| Crystal | Space group | Case | Functional | Remark | Empty surface states below conduction bottom [eV] | Tensile surface stress averaged over directions [N/m] |
|---|---|---|---|---|---|---|
| strontium copper oxide (SrCu<sub>3</sub>O<sub>4</sub>) | Cmmm | (111) surface, outermost layer O, subsurface Cu, O and SrCu | r2SCAN meta-GGA | - | 0.18 | 0.2 |
| Cu<sub>2</sub>SiS<sub>3</sub> | Cmc2<sub>1</sub> | (010) surface, outermost layer Cu<sub>2</sub>SiS<sub>3</sub>, subsurface Cu<sub>2</sub>SiS<sub>3</sub> | r2SCAN meta-GGA | - | 0.20 | -0.1 |
| barium holmium oxide (Ba<sub>3</sub>Ho<sub>4</sub>O<sub>9</sub>) | R32 | (0001) surface, outermost layer Ho, subsurface 3 O | r2SCAN meta-GGA | 4f levels left out | 2.43 | -2.1 |
| Sc<sub>4</sub>O<sub>4</sub>S<sub>3</sub> | Amm2 | (100) surface, outermost layer a half layer of ScOS, subsurface ScO | r2SCAN meta-GGA | - | 0.27 | 0.9 |
| calcium lanthanum copper oxide (CaLa<sub>2</sub>Cu<sub>2</sub>O<sub>6</sub>) | I4/mmm | (101) surface, outermost layer CuO, subsurface O | r2SCAN meta-GGA | - | 0.25 | 1.4 |
| luzonite Ga3AlAs4 | P-43m | (100) surface, ending in half a plane of Ga over 2 As | r2SCAN meta-GGA | - | 0.22 | 0.0 |
| magnesium nickel oxide (Mg<sub>4</sub>NiO<sub>5</sub>) | C2/m | (201) surface, outermost layer a half layer of Ni, subsurface O | r²SCAN+U | - | 1.11 | 1.6 |
| Cu(OH)F | P2<sub>1</sub>/c | (010) surface, outermost layer CuF, subsurface OH | r²SCAN+rVV10 | - | 0.35 | -0.2 |